compound	space group	case	method	remark	result
Al$_3$Ru$_2$	I4/mmm	substitutional Bi impurity at the Al site (next to 6 Al and 8 Ru), 1 in 15	DFT (LDA)	-	near-Fermi-level density of states (DOS, window half-width ≈ 0.4 eV) 0.258 states/eV per atom
Au$_2$MgScSi$_2$	Amm2	substitutional Ge impurity at the Si site, 1 in 8	DFT (PBEsol)	-	near-Fermi-level density of states (DOS, window half-width ≈ 0.4 eV) 0.304 states/eV per atom
infinite-layer CaCuO$_2$	-	substitutional Te impurity at the Ca site, 1 in 8	DFT (PBEsol)	-	near-Fermi-level density of states (DOS, window half-width ≈ 0.4 eV) 0.162 states/eV per atom
Ag$_2$CaZn$_2$	I4/mmm	neutral Zn vacancy, 25-atom cell	DFT (PBEsol)	-	near-Fermi-level density of states (DOS, window half-width ≈ 0.4 eV) 0.453 states/eV per atom
In$_2$Ti$_5$	C2/m	neutral H in an interstitial position, 28-atom cell	DFT (r2SCAN)	-	near-Fermi-level density of states (DOS, window half-width ≈ 0.4 eV) 0.967 states/eV per atom
CHfZr	P3m1	substitutional O impurity at the C site, 1 in 9	hybrid DFT (HSE06)	-	near-Fermi-level density of states (DOS, window half-width ≈ 0.4 eV) 0.557 states/eV per atom
TaSiGe2	P-4m2	-	BEEF-vdW	-	near-Fermi-level density of states (DOS, window half-width ≈ 0.4 eV) 0.760 states/eV per atom
La$_2$MgSn$_9$	P4/mmm	-	r2SCAN+SOC	-	near-Fermi-level density of states (DOS, window half-width ≈ 0.4 eV) 0.470 states/eV per atom
RhAg3Zn4	P4/mmm	neutral Zn-on-Ag antisite (14-fold site), 32-atom cell	hybrid DFT (HSE06)	-	near-Fermi-level density of states (DOS, window half-width ≈ 0.4 eV) 0.212 states/eV per atom
Ti5VC3	Cmmm	W substituting for V, 1 in 4	DFT (r2SCAN)	-	near-Fermi-level density of states (DOS, window half-width ≈ 0.4 eV) 0.579 states/eV per atom
Ta6MoW4Co	Imm2	-	optB88-vdW	-	near-Fermi-level density of states (DOS, window half-width ≈ 0.4 eV) 0.665 states/eV per atom
La5YAs6	C2/m	-	hybrid DFT (HSE06)	-	near-Fermi-level density of states (DOS, window half-width ≈ 0.4 eV) 0.059 states/eV per atom
Ge$_6$Pd$_3$Pt$_5$Si$_2$	Pm	-	DFT (PBEsol)	-	near-Fermi-level density of states (DOS, window half-width ≈ 0.4 eV) 0.279 states/eV per atom
La8As5P	I-4	neutral As vacancy (site 2 of 2), 28-atom cell	HSE03	-	near-Fermi-level density of states (DOS, window half-width ≈ 0.4 eV) 0.815 states/eV per atom
Zr6BI12	R-3	Hf substituting for Zr, 1 in 12	HISS	doubtful: the average over energy may be far from the value at the Fermi level itself, and can even change the other way	near-Fermi-level density of states (DOS, window half-width ≈ 0.4 eV) 0.148 states/eV per atom
Ge$_4$Mo$_2$Si$_2$Ti	C2	-	r2SCAN-L	-	near-Fermi-level density of states (DOS, window half-width ≈ 0.4 eV) 0.389 states/eV per atom
hcp Ru	-	-	SOGGA11	-	near-Fermi-level density of states (DOS, window half-width ≈ 0.4 eV) 0.813 states/eV per atom
Cu$_2$O$_3$Sr	Cmmm	substitutional Se impurity at the O site (6-fold site), 1 in 18	optPBE-vdW	-	near-Fermi-level density of states (DOS, window half-width ≈ 0.4 eV) 0.312 states/eV per atom
Ba6PtSb2	P31m	P substituting for Sb, 1 in 6	DFT (PBEsol)	-	near-Fermi-level density of states (DOS, window half-width ≈ 0.4 eV) 0.916 states/eV per atom
L12 Pt3Sn	Pm-3m	Au substituting for Pt, 8.33% Au	DFT (PBEsol)	-	near-Fermi-level density of states (DOS, window half-width ≈ 0.4 eV) 0.315 states/eV per atom
hcp Al	P6$_3$/mmc	Ga on a lattice site, 1 in 48	r2SCAN-L	-	near-Fermi-level density of states (DOS, window half-width ≈ 0.4 eV) 0.432 states/eV per atom
Pa3P4	I-43d	Se substituting for P, 1 in 16	HSE12s	-	near-Fermi-level density of states (DOS, window half-width ≈ 0.4 eV) 0.747 states/eV per atom
V2GaC	P63/mmc	Pb substituting for Ga, 1 in 8	SCAN+rVV10	-	near-Fermi-level density of states (DOS, window half-width ≈ 0.4 eV) 0.600 states/eV per atom
AlB$_2$	P6/mmm	substitutional Ag impurity at the Al site, 1 in 24	SG4	-	near-Fermi-level density of states (DOS, window half-width ≈ 0.4 eV) 0.129 states/eV per atom
S$_3$Se$_5$Ta$_2$W$_2$	P3m1	neutral Se-on-W antisite defect (site 1 of 2), 48-atom cell	r2SCAN+rVV10	-	near-Fermi-level density of states (DOS, window half-width ≈ 0.4 eV) 0.393 states/eV per atom
D022 NbPd$_3$	I4/mmm	-	SCAN	-	near-Fermi-level density of states (DOS, window half-width ≈ 0.4 eV) 0.463 states/eV per atom
Al$_2$Cu$_9$In	Immm	-	DFT (PBEsol)	-	near-Fermi-level density of states (DOS, window half-width ≈ 0.4 eV) 0.265 states/eV per atom; maximum zone-centre vibrational frequency of the computational cell 309.0 cm^-1; energy relative to the composition-weighted average of Cu$_3$Al and Cu$_3$In in their Fm$\bar{3}$m forms 1.912 meV/atom
CoMoRuSi$_3$	R3m	substitutional W impurity at the Mo site (4-fold site), 1 in 6	DFT (PBEsol)	-	near-Fermi-level density of states (DOS, window half-width ≈ 0.4 eV) 0.368 states/eV per atom
La$_3$O$_2$Sn	I4/mmm	substitutional H impurity at the O site, 1 in 10	hybrid DFT (HSE06)	-	near-Fermi-level density of states (DOS, window half-width ≈ 0.4 eV) 0.351 states/eV per atom
MoSe$_4$Ta$_2$Te$_2$	P3m1	neutral Ta-on-Mo antisite defect, 36-atom cell	hybrid DFT (HSE06)	doubtful: the cells may differ in a second way, such as a distortion that only some of them made, so their differences needn't come from the stated change	near-Fermi-level density of states (DOS, window half-width ≈ 0.4 eV) 0.411 states/eV per atom
SiSn	P1	substitutional Sb impurity at the Sn site (next to 2 Si and 2 Sn), 1 in 16	optB88-vdW	-	near-Fermi-level density of states (DOS, window half-width ≈ 0.4 eV) 0.184 states/eV per atom
IrNiY$_2$	P4/mmm	substitutional Ag impurity at the Ni site, 1 in 8	DFT (PBEsol)	-	near-Fermi-level density of states (DOS, window half-width ≈ 0.4 eV) 0.546 states/eV per atom